Calculated properties

HgGa4As4S [Cm]
functional: r2SCAN+rVV10
V/N: 23.0 A^3/atom